Simulation summary

Calculations on NaCuFe2S4 in Cm with r²SCAN+rVV10 yield a decomposition energy (negative if stable) of 70 meV/atom. Calculations on LiSiON in Pmn2<sub>1</sub> with DFT-r2SCAN yield a mass per unit volume of 2.78 g cm⁻³ and an E<sub>coh</sub> of 5.48 eV atom⁻¹.